According to r2SCAN meta-GGA, orthorhombic NbTi₂C₂N (space group Amm2) has a lowest optical-branch frequency at the BZ center (negative for an imaginary mode) of -33.63 cm-1.
At the r2SCAN meta-GGA level, rhombohedral Pb₃SnSTe₃ (space group R3m) (uniaxial [0001] strain of +2%) shows a lowest optical-branch frequency at the BZ center (negative for an imaginary mode) of 29.71 cm-1.
At the HISS level, tetragonal CaPtSn₂Si (space group I4mm) shows a lowest optical-branch frequency at the BZ center (negative for an imaginary mode) of 83.85 cm-1.
At the HSE06 hybrid DFT level, tetragonal Ta₂NbRh (space group P4/mmm) shows a lowest optical-branch frequency at the BZ center (negative for an imaginary mode) of 97.82 cm-1.